Computed values

Within DFT (PBE), Ba2AgAuBi2(11-20) (space group P-6m2) (5.0 Å slab) is found to have an electron affinity of 2.86 eV.
A sheet of WSeTe (space group P-3m1) (4 layers) was studied in HSE06@PBE, where its electron affinity equals 3.14 eV.